Computed values

As1 Ba2 Bi1 Zn1 [No. 11]
functional: SevenNet-0 (machine-learned potential)
B$_{0}$: 26 GPa

Al1 In1 P1 Sb1 [No. 8]
functional: r2SCAN
average nearest-neighbor distance around In (CN = 4): 2.688 angstrom

La1 Zn4 [No. 63], (100) surface, 6.2 Å slab
functional: PBEsol
specific surface energy: 1.2 J m-2

Nb2 Rh1 S6, neutral Rh vacancy ($\mathrm{V_{Rh}}$) in a sheet, cell size N$_{atoms}$ = 45
functional: PBEsol
work function Φ: 6.0 eV

ordered TiIn$_{0.8}$Al$_{0.2}$ [No. 123], (101) surface, 8.7 Å slab
functional: r2SCAN
specific surface energy: 1.7 J m-2

Br6 Cr1 Mg1 Rb1, (11-20) film, about 10 Å thick, with chlorine in place of the outermost bromine
functional: PBEsol
maximum spin magnetic moment on a single atom: 2.863 Bohr magnetons

Mg2 O7 Zn5 [No. 12], substitutional Al on the Zn site ($\mathrm{Al_{Zn}}$) (site 1 of 3), substitution level 1/15
functional: optB88-vdW
remark: doubtful: it includes the strain energy of another functional's geometry
energy of substitution: -1.9 eV

O1 Sc2 Zr1 [No. 65], neutral O vacancy ($\mathrm{V_{O}}$), cell size N$_{atoms}$ = 36
functional: PBEsol
DOS within ~0.4 eV of E$_{F}$: 0.928 states/eV per atom